Simulation summary

Q: What does r2SCAN+D3(BJ)-ATM give for Ca2Pd2TeSeO12 (space group C2)?
A: The ΔH$_{mix}$ relative to CaPdSeO$_{6}$ (P312) and CaPdTeO$_{6}$ (P312) is 2.210 meV/atom.